Simulation summary

formula & case & method & log10 of the reverse rate coefficient in s⁻¹ per surface site at 300 °C, for unit coverages of the reacting species & log10 of the unblocked reaction probability per gas-surface encounter at 300 °C (no blocking by the layer) \\
\hline
surface reaction H$_{2}$(a) → 2 H(a) on molybdenum (321) precovered with 1.8 ethylbenzene (PhEt) molecules per square nanometre & 1.67 nm² cell, PhEt: ethylbenzene & harmonic transition-state theory on RPBE//rev-vdW-DF2 & 6.8 & -1.9 \\